* Pb2AuUS5 (Cmc21): r2SCAN+rVV10 6s orbital population per Pb atom (occupied states) 1.9, DOS-weighted average of E − E_VBM over occupied Pb 6s states -7.40 eV, 6p orbital population per Pb atom (occupied states) 1.5, 5d orbital population per Au atom (occupied states) 9.5, DOS-weighted average of E − E_VBM over occupied Au 5d states -3.59 eV, 6d orbital population per U atom (occupied states) 2.7
* Ba2Pt6GaGe (R-3m): r2SCAN meta-GGA 5p orbital population per Ba atom (occupied states) 6.0, centroid of the occupied Ba 5p PDOS (E_F = 0) -13.64 eV, 5d orbital population per Pt atom (occupied states) 9.1, centroid of the occupied Pt 5d PDOS (E_F = 0) -3.18 eV, 4s orbital population per Ga atom (occupied states) 1.2, centroid of the occupied Ga 4s PDOS (E_F = 0) -7.46 eV